Computed values

Task: estimate the r²SCAN result for the (11-20) surface plane of Pd<sub>2</sub>CuAl<sub>3</sub> intermetallic in P-3m1, trigonal (film 6.4 angstroms in thickness).
Answer: vacuum work function 4.86 eV

Q: What does r²SCAN give for a (11-20)-oriented slab of BaAuGa<sub>2</sub> intermetallic (ca. 9 Å thick, in the ordered crystal's own setting, outermost Ga sites occupied by In)?
A: The vacuum work function is 3.53 eV.

Q: What does HISS give for the (110) surface plane of tantalum monoxide (TaO) in Pm-3m, cubic (film 9.9 angstroms in thickness) (remark: doubtful)?
A: The vacuum work function is 3.10 eV.

Q: What does HSE06 give for the (11-20) surface plane of vanadium zinc nitride (V<sub>2</sub>ZnN) in R-3m, rhombohedral (film 4.3 angstroms in thickness)?
A: The vacuum work function is 3.78 eV.

Task: estimate the HSE06 result for the (001) surface plane of VCu<sub>2</sub> intermetallic in I4/mmm, tetragonal (film 11.3 angstroms in thickness).
Answer: vacuum work function 3.81 eV

Q: What does r²SCAN give for a (101)-oriented slab of calcium cobalt antimonide (CaCoSb<sub>2</sub>) (ca. 8 Å thick, in the ordered crystal's own setting, outermost Sb sites occupied by Bi) (remark: doubtful)?
A: The vacuum work function is 4.21 eV.

Task: estimate the vdW-DF3-opt2 result for the (100) surface plane of cesium aluminum hydride (CsAlH<sub>2</sub>) in Cmcm, orthorhombic (film 14.8 angstroms in thickness).
Answer: vacuum work function 2.65 eV

Q: What does optB88-vdW give for the (110) surface plane of Sc<sub>5</sub>Ru<sub>4</sub>Rh intermetallic in P4/mmm, tetragonal (film 9.0 angstroms in thickness)?
A: The vacuum work function is 4.32 eV.

Task: estimate the GAM result for the (101) surface plane of hafnium iron silicide (Hf<sub>4</sub>FeSi) in P4/mcc, tetragonal (film 4.1 angstroms in thickness).
Answer: vacuum work function 3.60 eV

Q: What does r²SCAN give for the (101) surface plane of RhNi<sub>2</sub>Zn<sub>3</sub> intermetallic in P4/mmm, tetragonal (film 8.3 angstroms in thickness)?
A: The vacuum work function is 4.37 eV.

Task: estimate the GGA-PBEsol result for the (0001) surface plane of Sc<sub>4</sub>Co<sub>2</sub>Au intermetallic in R-3m, rhombohedral (film 21.3 angstroms in thickness).
Answer: vacuum work function 2.75 eV

Task: estimate the MVS result for the (11-20) surface plane of PdAg<sub>5</sub>Sn<sub>2</sub> intermetallic in P3m1, trigonal (film 7.7 angstroms in thickness).
Answer: vacuum work function 4.20 eV